DFT results

Calculations on NiN6H12O4 (space group C2/m) (+3.6% uniaxial strain along [010]) with r2SCAN+rVV10 yield a volume of 8.0 Å³/atom.

With MS2, we obtain for Sr$_{2}$NF (space group R$\bar{3}$m) (remark: doubtful: it includes the strain energy of another functional's geometry) an energy of formation of -1.83 eV/atom.